Relaxed structures from a DFT study of a free-standing (100) film of 6 cation layers cut from body-centred tetragonal (P42/mnm) AlN; indexed on a 5.3 × 5.3 × 3.1 Å cell, 2×1 cell, with 3 H2O taken up on each face per 33 Å² cell

They can include metastable forms, forms that only their symmetry keeps from distorting, and reference structures, such as a clean host or a free molecule. Many lattices were held, and may come from another functional. Learned potentials proposed many of the starting structures, and made any amorphous part.

A film (24 Al, 12 H, 24 N and 6 O atoms), relaxed in r2SCAN+rVV10:
66
Lattice="6.1935 0 0 0 5.2741 0 0 0 32.8" pbc="T T F"
H 5.198 0.829 7.02
H 3.983 1.879 7.221
H 2.339 0.788 7.342
H 5.369 3.587 7.528
N 4.391 1.031 7.601
H 0.601 2.774 7.621
H 0.581 4.439 7.634
O 1.471 0.993 7.731
N 0.092 3.599 7.963
Al 4.596 0.956 9.431
Al 1.554 0.949 9.489
O 1.622 4.459 9.917
O 4.579 4.454 9.865
Al 0 3.577 10.077
N 3.083 1.746 10.202
N 6.17 1.658 10.161
Al 3.104 3.616 10.403
Al 3.091 1.693 12.15
Al 6.181 1.714 12.076
N 6.188 3.601 12.091
N 3.098 3.583 12.256
N 1.528 0.963 12.822
N 4.649 0.961 12.829
Al 1.515 4.33 12.881
Al 4.673 4.33 12.89
Al 1.535 0.932 14.737
Al 4.648 0.933 14.742
N 1.533 4.302 14.792
N 4.654 4.303 14.798
N 3.091 1.664 15.45
N 6.189 1.665 15.479
Al 3.093 3.572 15.501
Al 6.191 3.569 15.534
Al 3.093 1.7 17.357
Al 6.19 1.698 17.392
N 3.094 3.605 17.412
N 6.19 3.606 17.442
N 1.557 0.968 18.098
N 4.629 0.967 18.099
Al 1.554 4.338 18.151
Al 4.634 4.337 18.153
Al 1.576 0.937 20.008
Al 4.611 0.937 20.009
N 1.56 4.305 20.062
N 4.628 4.304 20.068
N 6.191 1.684 20.638
Al 0 3.576 20.738
N 3.094 1.663 20.807
Al 3.09 3.552 20.819
Al 0 1.659 22.492
N 0.006 3.531 22.678
N 3.088 3.606 22.737
Al 3.094 1.685 22.821
O 1.472 0.816 23.013
O 4.719 0.807 23.005
Al 4.672 4.308 23.406
Al 1.521 4.318 23.456
N 3.154 1.693 24.921
H 3.793 2.44 25.223
O 4.67 4.148 25.158
H 3.489 0.811 25.312
H 2.249 1.903 25.337
N 1.454 4.211 25.299
H 5.544 3.948 25.525
H 2.339 4.077 25.777
H 1.006 4.985 25.78

A film (24 Al, 12 H, 24 N and 6 O atoms), relaxed in r2SCAN+rVV10:
66
Lattice="6.1935 0 0 0 5.2741 0 0 0 32.9" pbc="T T F"
H 4.083 0.838 7.025
H 5.299 1.886 7.23
H 0.75 0.793 7.351
H 3.912 3.592 7.536
N 4.89 1.038 7.607
H 2.486 2.779 7.629
H 2.508 4.445 7.642
O 1.617 0.998 7.74
N 2.995 3.604 7.971
Al 4.684 0.962 9.437
Al 1.534 0.954 9.498
O 1.466 4.464 9.925
O 4.701 4.46 9.871
Al 3.087 3.581 10.085
N 3.111 1.663 10.169
N 0.004 1.752 10.206
Al 6.176 3.621 10.407
Al 3.1 1.718 12.085
N 3.092 3.606 12.1
Al 6.19 1.698 12.153
N 6.182 3.587 12.26
N 1.557 0.967 12.829
N 4.634 0.966 12.835
Al 1.57 4.335 12.887
Al 4.609 4.335 12.895
Al 1.548 0.936 14.744
Al 4.638 0.936 14.747
N 1.55 4.306 14.798
N 4.631 4.306 14.803
N 3.092 1.671 15.468
N 6.19 1.665 15.471
Al 3.09 3.575 15.53
Al 6.188 3.574 15.516
Al 3.094 1.701 17.372
Al 6.19 1.702 17.387
N 3.092 3.605 17.434
N 6.188 3.611 17.432
N 1.553 0.969 18.1
N 4.634 0.97 18.105
Al 1.546 4.34 18.156
Al 4.636 4.341 18.159
Al 1.576 0.941 20.007
Al 4.616 0.942 20.015
N 1.552 4.311 20.068
N 4.628 4.309 20.074
N 0.003 1.69 20.642
Al 6.189 3.579 20.749
N 3.093 1.67 20.803
Al 3.086 3.558 20.818
Al 0.011 1.656 22.495
N 6.183 3.525 22.696
N 3.076 3.614 22.733
Al 3.1 1.695 22.817
O 1.486 0.817 23.031
O 4.721 0.812 22.977
Al 4.653 4.323 23.405
Al 1.503 4.315 23.465
N 3.194 1.674 24.931
O 4.572 4.28 25.163
H 3.682 0.833 25.26
H 3.702 2.499 25.273
N 1.299 4.24 25.295
H 2.277 1.685 25.366
H 5.439 4.485 25.551
H 0.89 3.393 25.675
H 2.107 4.442 25.875
